## O-site N near the a-Al2O3/a-InGaZnO4 interface, distance to interface 2 = 5.2 Å, in a-Al2O3, Al coordination number 3
HISS results
remark: one site in one model; the same calculation in HSE06 missed its lab check
thermodynamic charge-state transition energy (0/-1) measured from the valence band top of amorphous InGaZnO4: 3.30 eV

## amorphous 1:3:2 indium-gallium-zinc oxide, Zn atom (bonded to 4 O; 3.44 Å from the defect) at an O vacancy holding one H (charge -1; as H on metal; the missing O was bonded to 2 In, 1 Ga and 1 Zn; nearest metals Ga at 2.1 Å, In at 2.2 Å, Zn at 2.2 Å, In at 2.4 Å and Zn at 3.2 Å)
HSE06 on r2SCAN geometries results
remark: such values missed their lab check; a learned potential made the glass; it may ionize in a larger cell; metals trap two of the electrons, and in HSE06 such forms are almost never as stable as charge +1
zinc-67 quadrupolar coupling C_Q: 24.4 MHz

## wurtzite AlN (space group P63mc), Ca on Al's site next to Hf on Al's site, charge 0, atom: Ca with 4 N at 2.19 to 2.23 Å, part of the defect
r2SCAN ΔSCF results
remark: such values missed their lab check, which had only other elements
Ca 2p binding energy minus that of calcium substituting for aluminum in charge state -1: 0.64 eV
initial-state term of ΔEB(Ca 2p) (reference: Ca on the Al site, defect charge -1): 0.66 eV
final-state component of the Ca 2p CLS (vs. Ca_Al with q = -1): -0.02 eV

## amorphous gallium-zinc oxide (1:1 Ga:Zn), O atom (bonded to 2 Ga and 1 Zn; 2.89 Å from the defect) at an O vacancy (charge 0; the missing O was bonded to 1 Ga and 2 Zn; nearest metals Zn at 1.4 Å, Ga at 1.7 Å, Zn at 1.9 Å, Ga at 3.1 Å and Ga at 3.4 Å)
LAK on r2SCAN geometries results
remark: such values missed their lab check; a learned potential made the glass
¹⁷O QCC (C_Q): 4.20 MHz

## wurtzite CuI, 180° domain wall, (21-30) wall plane, IDB* wall with one kink per 2.5 unit cells, moving by kink propagation
HSE06 on r2SCAN+rVV10 geometries results
remark: not checked against measurements; the functionals may have ended in unlike forms of the wall; a lower form on the path isn't counted
domain wall energy density: 87.3 mJ/m²

## clean AlSb(110) surface, reaction PH2C(CH3)3(g) → PHC(CH3)3* + H* (dissociative adsorption; PHC(CH3)3 goes to the Al atom and H to the Sb atom) at two bonded surface atoms (bare Al and bare Sb), slab model with a 1.61 nm² lateral cell
RPBE//r2SCAN+rVV10 results
remark: not checked against measurements
precursor-state adsorption energy before reaction (negative = bound): -0.50 eV
E(product) − E(separated reactants): 0.38 eV

## CH2CNHCH(a) → CH2CNHC(a) + H(a) on the Ni(111) facet
rev-vdW-DF2 results
stretched C-H bond length in the TS geometry (bond breaking): 1.74 Å
modulus of the imaginary harmonic frequency of the transition structure on a rigid slab: 722 cm^-1
net charge on the adsorbate at the saddle point (Bader partitioning): -0.66 e
ZPE difference between transition state and initial state: -0.14 eV

## reaction Cu(hfac)2* → Cu(CF3C(O)CC(CF3)O)(hfac)* + H* on Al-terminated θ-CuAl2(001) precovered with 10.9 H per nm², 1.83 nm² cell, hfac: hexafluoroacetylacetonate
harmonic transition-state theory on rev-vdW-DF2 results
remark: this method missed its lab check on clean surfaces' barriers; the barrier may be too high, as the path starts above the reactants' lowest state; the surface itself rearranges; the layer rearranges into a higher form than its reference, and a lower one may exist; a lower path, on which other bonds change too, may exist; may be too fast, as any rise to the separated fragments isn't counted; further bonds break past the saddle
log10 of the probability of reaction per impinging gas molecule at 300 °C, provided the layer does not block it: 0.0